A Ga atom (bonded to 4 O; 3.54 Å from the defect) at an O vacancy holding one H (charge +1; as H on metal; the missing O was bonded to 3 In and 1 Zn; nearest metals Zn at 1.9 Å, In at 2.0 Å, In at 2.4 Å, In at 2.4 Å and Ga at 3.5 Å) in amorphous InGaZnO4 was studied in HSE06 on r²SCAN geometries (remark: such values missed their lab check; a learned potential made the glass), where its quadrupole coupling C_Q of ⁷¹Ga equals -14.1 MHz.